Computed values

Q: What does HSE06 give for interstitial H near the a-Y2O3/a-SiO2 interface (on the a-SiO2 side, 2.0 Å from interface 1, bonds: 1 O at charge +1, 1 Si at charge -1) (remark: one site in one model; a metastable level; includes a wider rearrangement of the stack; the H stays a proton, with its electrons on the stack's own atoms; this method missed its lab check)?
A: The defect level (+1/0) above EV of a-Y2O3 is 4.86 eV, the EC − Et (+1/0, a-Y2O3) is 0.29 eV, the defect level (+1/0) above EV of a-SiO2 is 6.28 eV and the EC − Et (+1/0, a-SiO2) is 1.19 eV.